First-principles data

- clean TiN(100), reaction Mo(cht)(CO)3 → C10H7MoO3* + H* (by C-H scission, on the surface's metal atoms; Mo(cht)(CO)3 = tricarbonyl(cycloheptatriene)molybdenum) at a full inhibitor layer of trimethoxy(propyl)silane (bound by Si(nPr)(OMe)3 → SiC5H13O2* + CH3O*; 1.7 per nm²), 1.78 nm² cell: optB88-vdW//r2SCAN+rVV10 (remark: not checked against measurements) reaction energy (from the separated reactants to the adsorbed products) 0.63 eV